DFT results

- O at a regular Si–Si bond near the interface of SiO2 on Si0.5Ge0.5(001) held at the Si lattice constant by strain, within Si0.5Ge0.5, 1.6 Å from interface no. 1: HSE06 (remark: one site in one model; shallow levels aren't counted) stable charge across the gap of Si0.5Ge0.5 0.00 e
- hydroxylated monoclinic HfO2(001), with 7.6 bridging OH per nm², surface Hf atom (bonded to 6 O, and to S of the adsorbate; 1.1 Å below the adsorbate-free surface's top heavy atom) beside intact adsorbed EtSH, coverage 0.95 per nm²: r²SCAN+rVV10 shortest bond length Hf-O 1.99 Å, longest bond length Hf-O 2.23 Å, bond length Hf-S (to the adsorbate) 2.87 Å
- wet-etch step in which aqueous OH⁻ breaks the Sc-O bond of the Sc2O3 cluster model Sc(OH)F(H2O)-OSc(OH)2(H2O), microsolvated by 3 additional H2O, c(etchant) = 1 mol/L, bond hydrolysis: LC-ωPBE-D3(BJ)/SMD//B3LYP-D4 (remark: this method missed its lab check; the metal has fewer neighbors than in many solids, so may react far more easily than its film; the metal may hold too few waters; ωB97M-V's barriers on metals are below measured ones; forms with a further bridge, which can be much lower, were left out) Gibbs energy barrier at 25 °C (largest rise from the reactants or any minimum reached first) 33.2 kJ/mol, log10 of the Eyring rate per bond in s⁻¹ (25 °C, 1 mol/L of etchant) 7.0
- Si(001)-2×1 without spectator adsorbates, band of the rock of SiH2 bonded to two Ge (one mode per cell) at the reacting site before the step SiH2* → SiH* + H* (bridging neighbouring atoms of two dimers in one row (Ge and Ge)), simulation cell of 2.4 nm²: r²SCAN+rVV10 harmonic wavenumber 407 cm-1, harmonic wavenumber with D in place of H 319 cm-1
- β-Ga2O3 (C2/m), Ca on Ga's site, charge +1, spin 1, on the Ga site with 6 O at a mean 2.00 Å, about C1 symmetry, nucleus: O with 2 Ga at 1.91 to 2.06 Å and 1 Ca at 2.31 Å, with the most spin: PBEsol on HSE06 geometries isotropic ¹⁷O hyperfine coupling a -13.2 MHz, axial ¹⁷O hyperfine coupling b (A∥ = a + 2b) -37.8 MHz, quadrupole coupling eQVzz/h of ¹⁷O -7.00 MHz, net spin on the atom (in its Voronoi cell) 0.517 electrons
- Mo (Im-3m), solute Pb on the (110) surface, unreconstructed, with the step along [1-11], on the vicinal (5 4 -1) surface with terraces 11.5 Å wide, one Pb per 8.1 Å of step, with Pb in place of a top-layer Mo atom at the step's foot: PBEsol (remark: the guest largely left this site as it relaxed) height above the unrelaxed step edge -0.82 Å, offset from the unrelaxed step edge towards the lower terrace 2.04 Å, shortest Pb-Mo distance 2.75 Å
- the aqueous cleavage of the Si-N bond of Si(CH3)(OH)2-NHSiH3 (a cluster model of SiCN) by two HF, 3 further explicit waters, etchant at 1 mol/L, its parts already together, associative path: PBE0-D3(BJ)/SMD//B3LYP-D4 (remark: this method missed its lab check; the change with temperature is unreliable; ωB97M-V's Si-N barriers are far below those from measured etch rates) log10 of the Eyring rate per bond in s⁻¹ (80 °C, 1 mol/L of preassociated etchant) 4.9
- α-Al2O3(0001) (hydroxylated, bridging OH: 15.3 nm⁻²), band of the symmetric Mo-O stretch of O bonded to two Al and Mo (mixed with the skeletal bend at Al bonded to six O; bend of OH bonded to two Al; one mode per cell) at the reacting site before the step O-H* + (O)2MoF4* → (O)3MoF3* + HF (earlier: MoF6 binds at O-H and loses F as HF, then the grafted group loses F as HF to another O-H), simulation cell of 1.4 nm²: r²SCAN+rVV10 (remark: not checked against measurements) infrared intensity (per cell, field normal to the surface) 69 km/mol
- hydroxyl-covered wurtzite-type ZnO(0001) bearing 5.6 bridge-bonded OH groups per square nanometer, C atom (in C4H10AlO; bonded to 3 H and C; one of 2 alike) of the adsorbed product of the step O-H* + AlMe2(OiPr) → O-AlMe(OiPr)* + CH4, adsorbed at an areal density of 0.92/nm²: HSE06 ΔSCF on r²SCAN+rVV10 geometries (remark: not checked against measurements; the slab has an unscreened polarization field; the product may have lower forms) core-level C 1s binding-energy shift (relative to C bonded to 3 H and C in gaseous AlMe2(OiPr)) -1.95 eV
- first saddle point for oxidation of the Si-Ge bond of Si(GeH3)(SiH3)(OH)-GeH3, a cluster model of SiGe, by H2O2 in water, 3 further explicit waters, etchant at 1 mol/L, multistep oxidation; at this point: Si-O forms and H transfer: ωB97M-V/SMD//B3LYP-D4 Si-Ge Wiberg bond order (bond to the leaving group) 0.79, intrinsic atomic orbital charge on the central Si 0.71 e, intrinsic atomic orbital charge on the leaving Ge 0.03 e, Si-O Wiberg bond order (forming bond) 0.32
- amorphous In-Ga-Zn-O (In:Ga:Zn = 1:1:2), O atom (bonded to 2 Ga and 1 Zn; 3.74 Å from the defect) at interstitial H (charge -1; as H on metal; nearest metals Ga at 1.6 Å, In at 2.2 Å, Zn at 2.6 Å, Zn at 2.7 Å and Ga at 3.6 Å): r2SCAN (remark: not checked against measurements; a learned potential made the glass; usually not the lowest form at this charge; includes a lasting rearrangement of the glass; without the cell's charged background, about 0.2 eV higher per unit of positive charge; with the core hole its sign may differ) initial-state O 1s binding-energy shift (relative to its element's mean in the defect-free film) 0.08 eV, initial-state O 1s binding-energy shift (relative to the same atom without the defect) -0.13 eV
- an extra Co atom in amorphous MgSiO3, mean over cells' lowest sites: r2SCAN (remark: not checked against measurements; a learned potential made the glass; inside a band) transition level above valence band (+3/+2) -0.10 eV
- MgAl2O4 (Fd-3m), (111) surface, spinel structure, 18.7 Å slab, relaxed in the 1×1 cell, a corrugated cut whose sides interlock by 0.65 Å, with Mg outermost on one side and O on the other, on the side cut with Mg outermost, for the Al atom 2.17 Å below the outermost atom: r2SCAN (remark: may depend on the slab's thickness) outward displacement from the bulk site -0.17 Å, lateral displacement from the bulk site 0.23 Å, Bader charge 2.48 e, shortest Al-O distance 1.813 Å, atomic magnetic moment 0.00 μB
- SiO2/4H-SiC (polar faces, model 4), O atom (bonded to 1 H at 0.97 Å and 2 Si at 1.76 to 1.87 Å; bonded to the added H; 1.0 Å into the amorphous SiO2 from the interface at the Si face (0001) of 4H-SiC) at a regular C-C bond with added 2 H (charge +2; 0.1 Å into the 4H-SiC from the interface at the Si face (0001) of 4H-SiC) in a stack: PBEsol ΔSCF on HSE06 geometries (remark: atoms' shifts narrowly missed their lab check; one small model of the interface; a bond of the stack has broken; the named bond stays whole, and another breaks) core-level O 1s binding-energy shift (relative to the mean line inside the amorphous SiO2 without the defect) 3.05 eV, initial-state part of the O 1s shift (relative to the mean line inside the amorphous SiO2 without the defect) 3.52 eV, final-state (screening) part of the O 1s shift (relative to the mean line inside the amorphous SiO2 without the defect) -0.47 eV
- amorphous In-Ga oxide (In:Ga = 1:5), O atom (bonded to 3 Ga at 1.86 to 1.91 Å), defect-free, quenched sample 5: HSE06 on r²SCAN geometries (remark: such values missed their lab check; a learned potential made the glass) quadrupole coupling C_Q of ¹⁷O 5.70 MHz
- decomposition of adsorbed CH3OH to adsorbed CH3 and adsorbed OH on Hf/N-terminated HfN(100): RPBE//rev-vdW-DF2 activation barrier from the adsorbed reactant 0.82 eV, energy of the transition state relative to the gas-phase reactant 0.52 eV
- zinc-blende Si0.5Ge0.5, Hg-on-Si substitution (Hg_Si), an ordered alloy, charge 0, spin 1, about C3v symmetry, nucleus: Hg with 4 Ge at 2.49 to 2.59 Å, part of the defect, 2.59 Å from the atom with the most spin: HSE06 (remark: the ground state is unsure) net spin on the atom (in its Voronoi cell) 0.236 electrons, net s spin on the atom (in its PAW sphere) -0.009 electrons, net p spin on the atom (in its PAW sphere) 0.123 electrons, net d spin on the atom (in its PAW sphere) 0.029 electrons
- Pt(111)/wz-AlN(0001)/Pt(111) heterostructure under short-circuit conditions, 8 cation planes thick, fcc Pt strained to fit the film, abrupt single-domain model, with 1/3 N added for each outermost cation at its top interface: PBEsol on r²SCAN+rVV10 geometries (remark: not checked against measurements; an electrode reconstructed; such voltages were far off in lab checks, mostly with the wrong sign) built-in voltage (top electron barrier minus bottom, at zero displacement field) -0.64 V
- amorphous oxide of In and Zn in the atomic ratio 1:5, O atom (bonded to 4 Zn at 1.94 to 2.03 Å), non-defective cell, melt-quench realization 4: r2SCAN (remark: such values missed their lab check; a learned potential made the glass) quadrupole coupling C_Q of ¹⁷O -2.07 MHz, field-gradient asymmetry η 0.25
- SiO2, recoiling O atom, α-quartz structure, bonded to 2 Si, 180-atom cell at 0 K, kicked about 3° off the line of one of its bonds, towards that neighbour, 3° from pointing at a bonded neighbour, 71° from the c axis, on a line that passes 0.1 Å from the Si atom 1.6 Å ahead: r²SCAN molecular dynamics (remark: this method missed its lab check in oxides; the pseudopotentials are a few % off in the closest collision) threshold displacement energy (for any lasting damage) 49.1 eV, threshold displacement energy (for a Frenkel pair, not necessarily of the struck atom) 49.1 eV
- clean Al(111) surface after addition of 1.2 O/nm², recoil ejection of Al from the surface, 0 K, 0.83 nm² cell, one trajectory: Al kicked outward along the normal with 5.224 eV, 9 Al-Al and 1 Al-O bonds to the surface, 0.76 Å below the topmost atom: r²SCAN molecular dynamics kinetic energy of the Al along the normal (at 8.76 fs) 4.84 eV, kinetic energy of the Al along the normal (at 18.08 fs) 4.40 eV, kinetic energy of the Al along the normal (at 26.19 fs) 4.00 eV, kinetic energy of the Al along the normal (at 36.62 fs) 3.33 eV, kinetic energy of the Al along the normal (at 48.27 fs) 2.55 eV, kinetic energy of the Al along the normal (at 59.4 fs) 1.90 eV
- amorphous oxide of In and Zn in the atomic ratio 1:2, O atom (bonded to 2 In and 2 Zn; 3.39 Å from the defect) at an O vacancy (charge 0; the missing O was bonded to 2 In and 1 Zn; nearest metals In at 1.6 Å, Zn at 1.6 Å, In at 2.1 Å, Zn at 2.9 Å and Zn at 3.2 Å): LAK on r²SCAN geometries (remark: such values missed their lab check; a learned potential made the glass) quadrupole coupling C_Q of ¹⁷O 1.12 MHz
- RuCp2 adsorbed on bare Ge(111), with adatoms and rest atoms (2×2), adsorbed without dissociation, 0.60/nm²: rev-vdW-DF2//r²SCAN+rVV10 (remark: the same calculation in r2SCAN+rVV10 missed its lab check) adsorption energy (negative if bound) -0.59 eV
- ZrSSe (S-Zr-Se from the bottom) on PtSe2 bilayer midway between AbC AbC and AbC BcA stacking, anion positions in capital letters, lowest plane first, strained to remove the lattice mismatch: rev-vdW-DF2 (remark: not checked against measurements) electrostatic potential step (vacuum above minus below) -90.1 mV
- Mo2C (Pbcn), F migration by the interstitial mechanism, at the highest saddle for diffusion along [001], F next to 5 Mo and 2 C: r2SCAN vibrational energy ħω of F in the fixed host (lower of two modes across the path) 31 meV, vibrational energy ħω of F in the fixed host (higher of two modes across the path) 63 meV
- reaction Ti(N(CH3)2)2Cl2* → Ti(N(CH3)2)2Cl* + Cl* on Al-terminated γ-TiAl(110) precovered with 5.8 C2H5 per nm², A = 1.37 nm²: rev-vdW-DF2 (remark: this method missed its lab check on clean surfaces' barriers; the barrier may be too high, as the path starts above the reactants' lowest state; the surface itself rearranges; the program warned about an electronic state; the layer rearranges into a higher form than its reference, and a lower one may exist; may include a further rebuilding of the surface; it binds differently on the clean surface) energy of the transition state less that on the clean surface, both relative to the gas 2.39 eV
- zircon-type hafnium silicate, Mn-on-Hf substitution (Mn_Hf), charge -1, spin 2, about C2v symmetry, nucleus: Si with 4 O at 1.63 to 1.64 Å, 3.62 Å from the atom with the most spin, mean of 2 alike: r²SCAN on HSE06 geometries (remark: the isotropic part lacks core polarization) isotropic ²⁹Si hyperfine coupling a -2.72 MHz, axial ²⁹Si hyperfine coupling b (A∥ = a + 2b) -0.44 MHz
- interstitial H in amorphous In-Mg oxide (In:Mg = 5:1), 145-atom sample no. 2: DD-PBE0 (remark: a learned potential made the glass; the activation energy is too high, to judge by measurements on In-Ga-Zn oxides) long-range migration barrier from the deepest site (charge +1) 1.50 eV
- gaseous YCp2H, name: bis(cyclopentadienyl)hydridoyttrium: ωB97M-V without VV10//ωB97X-D3(BJ) (remark: not checked against measurements) mean static electronic polarizability 21.3 Å³
- antimony(III) telluride, Sb recoil, tetradymite structure, recoil atom with 6 Te bonds, 140-atom supercell at 0 K, r2SCAN+rVV10 equilibrium lattice, kicked along [-0.07 1 -0.93 -0.04], 44° off the nearest bond, line of flight 2.0 Å from the Sb atom 3.8 Å ahead, one trajectory, recoil energy 9.95 eV: r2SCAN (remark: not checked against measurements) potential energy over the perfect crystal's (at the trajectory's highest frame) 7.21 eV
- aqueous conversion of [Pb(SO4)(OH)(H2O)]⁻ (distorted trigonal pyramidal, singlet, ligand bound by 1 sulfuryl O) to [Pb(SO4)(OH)(H2O)2]⁻ (seesaw, singlet, ligand bound by 1 sulfuryl O), balanced by liquid water; ligand, in any protonation state: sulfate: r²SCAN-D4/SMD//B3LYP-D4 with no outer waters (remark: not checked against measurements) standard Gibbs energy change at 25 °C 10.9 kJ/mol
- TiN(111)/Hf0.5Zr0.5O2 (orthorhombic)/TiN(111) + 5.6 O/nm², interstitial N (1.5 Å outside the electrode's outer plane that the polarization points towards; nearest its centre are N at 0.0 Å, Ti at 2.1 Å and Hf at 2.1 Å) in a stack: PBEsol on r²SCAN geometries (remark: atoms' shifts narrowly missed their lab check; one small model of the interface; the oxide has a head-to-head domain wall; includes a wider rearrangement of the stack) initial-state O 1s binding-energy shift caused by the defect (one atom 3.4 Å from the defect's centre) -0.08 eV